Calculated properties

HSE06 + one-dimensional multiphonon theory gives the point defect V$_{O}$ in monoclinic HfO$_2$ (4-fold Hf-coordinated O site, mean distance 2.20 Å, total magnetic moment 0 μB for q = 0 and 1 μB for q = -1) (remark: from an extrapolated curve; such values missed their lab check badly, and real capture can be far faster) a direct non-radiative multiphonon capture cross-section for electrons at room temperature, defect initially in charge state 0 of 2.4e-15 cm², a direct non-radiative multiphonon capture cross-section for electrons at 150 K, defect initially in charge state 0 of 2.9e-15 cm², a direct non-radiative multiphonon capture cross-section for electrons at 450 K, defect initially in charge state 0 of 2.2e-15 cm², a direct multiphonon electron capture coefficient at room temperature for the defect in charge state 0 of 2.3e-08 cm³/s and a thermal activation energy of σ$_n$ near 300 K, electron capture at q = 0 of -0.01 eV. HSE06 + one-dimensional multiphonon theory predicts that a vacancy of Al in alpha-Al2O3 (space group R-3c) (net spin 1 μB at charge -2 and 0 μB at charge -3) (remark: the carrier changes its orbital on the way; from an extrapolated curve; near or past the s-wave limit, so it only shows fast capture; depends on where the coupling is taken; such values missed their lab check badly, and real capture can be far faster) has a hole capture cross section by direct multiphonon emission at room temperature for the defect in charge state -3 of 7.6e-14 cm², a hole capture cross section by direct multiphonon emission at 150 K for the defect in charge state -3 of 1.3e-13 cm², a hole capture cross section by direct multiphonon emission at 450 K for the defect in charge state -3 of 6.5e-14 cm², a C$_p$ (300 K, direct multiphonon capture, defect charge q = -3 before capture) of 6.1e-07 cm³/s and an E$_a$ of the hole-capture cross-section σ$_p$(T) around 300 K (initial charge state q = -3) of -0.01 eV. HSE06 + one-dimensional multiphonon theory predicts that a vacancy of Zn in InGaZnO4 (space group P2/m) (with its cations ordered, net spin 1 μB at charge -1 and 0 μB at charge -2) (remark: one charge is never the lowest (negative U); the carrier changes its orbital on the way; from an extrapolated curve; near or past the s-wave limit, so it only shows fast capture; such values missed their lab check badly, and real capture can be far faster) has a hole capture cross section by direct multiphonon emission at room temperature for the defect in charge state -2 of 6.3e-13 cm², a hole capture cross section by direct multiphonon emission at 150 K for the defect in charge state -2 of 1.1e-12 cm², a hole capture cross section by direct multiphonon emission at 450 K for the defect in charge state -2 of 4.8e-13 cm², a C$_p$ (300 K, direct multiphonon capture, defect charge q = -2 before capture) of 5.2e-06 cm³/s and an E$_a$ of the hole-capture cross-section σ$_p$(T) around 300 K (initial charge state q = -2) of -0.02 eV. HISS + one-dimensional multiphonon theory with HSE06 coupling predicts that the (H$_{i}$ + C$_{Si}$) complex in 4H-SiC (Si_k site, net magnetic moment 1 μB when the charge is 0 and 0 μB when it is -1) (remark: such values missed their lab check badly, and real capture can be far faster) has a direct non-radiative multiphonon capture cross-section for electrons at room temperature, defect initially in charge state 0 of 2.5e-14 cm². HSE06 + one-dimensional multiphonon theory predicts that a vacancy of O in α-quartz SiO2 (space group P3221) (net spin 1 μB at charge +1 and 0 μB at charge 0, in a metastable form at charge +1) (remark: one charge is never the lowest (negative U); such values missed their lab check badly, and real capture can be far faster) has a hole capture cross section by direct multiphonon emission at room temperature for the defect in charge state 0 of 9.5e-16 cm², a hole capture cross section by direct multiphonon emission at 150 K for the defect in charge state 0 of 1.4e-15 cm², a hole capture cross section by direct multiphonon emission at 450 K for the defect in charge state 0 of 7.1e-16 cm², a C$_p$ (300 K, direct multiphonon capture, defect charge q = 0 before capture) of 5.4e-09 cm³/s and an E$_a$ of the hole-capture cross-section σ$_p$(T) around 300 K (initial charge state q = 0) of -0.02 eV. HISS + one-dimensional multiphonon theory with HSE06 coupling predicts that Cr on Ga's site in zinc-blende GaAs (space group F-43m) (net spin 3 μB at charge 0 and 4 μB at charge -1) (remark: from an extrapolated curve; other routes probably dominate; such values missed their lab check badly, and real capture can be far faster) has a hole capture cross section by direct multiphonon emission at room temperature for the defect in charge state -1 of 3.9e-17 cm². HISS + one-dimensional multiphonon theory with HSE06 coupling gives the point defect As$_{N}$ in beta-Si$_3$N$_4$ (space group P6$_3$/m) (3-fold Si-coordinated N site, mean distance 1.74 Å, total magnetic moment 1 μB for q = +1 and 0 μB for q = 0, metastable configuration for q = +1) (remark: one charge is never the lowest (negative U); such values missed their lab check badly, and real capture can be far faster) a hole capture cross section by direct multiphonon emission at room temperature for the defect in charge state 0 of 3.1e-16 cm². DD-r2SCAN + one-dimensional multiphonon theory with HSE06 coupling predicts that the (V$_{N}$ + Cd$_{Ga}$) complex in hexagonal GaN (μ$_{tot}$(q = +2) = 0 μB, μ$_{tot}$(q = +1) = 1 μB) (remark: one charge is never the lowest (negative U); other routes probably dominate; such values missed their lab check badly, and real capture can be far faster) has a hole capture cross section by direct multiphonon emission at room temperature for the defect in charge state +1 of 8.8e-19 cm². HSE06 + one-dimensional multiphonon theory gives the point defect Ag$_{Zn}$ in zincite (ZnO) (μ$_{tot}$(q = +1) = 2 μB, μ$_{tot}$(q = 0) = 1 μB) (remark: such values missed their lab check badly, and real capture can be far faster) a hole capture cross section by direct multiphonon emission at room temperature for the defect in charge state 0 of 5.6e-15 cm², a hole capture cross section by direct multiphonon emission at 150 K for the defect in charge state 0 of 7.5e-15 cm², a hole capture cross section by direct multiphonon emission at 450 K for the defect in charge state 0 of 4.7e-15 cm², a C$_p$ (300 K, direct multiphonon capture, defect charge q = 0 before capture) of 5e-08 cm³/s and an E$_a$ of the hole-capture cross-section σ$_p$(T) around 300 K (initial charge state q = 0) of -0.01 eV. HSE06 + one-dimensional multiphonon theory predicts that the (V$_{Si}$ + Zn$_{Si}$) complex in c-Si (spin magnetic moments of 1 and 2 μB in charge states -1 and -2, respectively, metastable in charge state -2) (remark: it has rearranged away from the named sites; the spin is unsure; other routes probably dominate; such values missed their lab check badly, and real capture can be far faster) has a direct non-radiative multiphonon capture cross-section for electrons at room temperature, defect initially in charge state -1 of 3.9e-18 cm², a direct non-radiative multiphonon capture cross-section for electrons at 150 K, defect initially in charge state -1 of 4.5e-19 cm², a direct non-radiative multiphonon capture cross-section for electrons at 450 K, defect initially in charge state -1 of 1.2e-17 cm², a direct multiphonon electron capture coefficient at room temperature for the defect in charge state -1 of 8.1e-11 cm³/s and a thermal activation energy of σ$_n$ near 300 K, electron capture at q = -1 of 0.08 eV. DD-r2SCAN + one-dimensional multiphonon theory with HSE06 coupling predicts that the point defect Ta$_{Si}$ in zinc blende Si$_{0.5}$Ge$_{0.5}$ (space group F$\bar{4}$3m) (ordered-alloy cell, spin magnetization 0 μB with defect charge +1 and 1 μB with defect charge 0, defect charge +1 taken in a metastable atomic arrangement) (remark: other routes probably dominate; such values missed their lab check badly, and real capture can be far faster) has a hole capture cross section by direct multiphonon emission at room temperature for the defect in charge state 0 of 1.1e-19 cm². HISS + one-dimensional multiphonon theory with HSE06 coupling gives the point defect N$_{O}$ in monoclinic Ga$_2$O$_3$ (4-fold Ga-coordinated O site, mean distance 2.01 Å, total magnetic moment 1 μB for q = 0 and 0 μB for q = -1, metastable configuration for q = 0) (remark: the host also self-traps holes; from an extrapolated curve; near or past the s-wave limit, so it only shows fast capture; such values missed their lab check badly, and real capture can be far faster) a hole capture cross section by direct multiphonon emission at room temperature for the defect in charge state -1 of 1.3e-15 cm². HSE06 + one-dimensional multiphonon theory gives the point defect Mn$_{La}$ in hexagonal La$_2$O$_3$ (μ$_{tot}$(q = +2) = 2 μB, μ$_{tot}$(q = +1) = 3 μB) (remark: one charge is never the lowest (negative U); the carrier changes its orbital on the way; the host also self-traps holes; from an extrapolated curve; such values missed their lab check badly, and real capture can be far faster) a hole capture cross section by direct multiphonon emission at room temperature for the defect in charge state +1 of 4.3e-17 cm², a hole capture cross section by direct multiphonon emission at 150 K for the defect in charge state +1 of 1.6e-17 cm², a hole capture cross section by direct multiphonon emission at 450 K for the defect in charge state +1 of 6e-17 cm², a C$_p$ (300 K, direct multiphonon capture, defect charge q = +1 before capture) of 3.3e-10 cm³/s and an E$_a$ of the hole-capture cross-section σ$_p$(T) around 300 K (initial charge state q = +1) of 0.03 eV.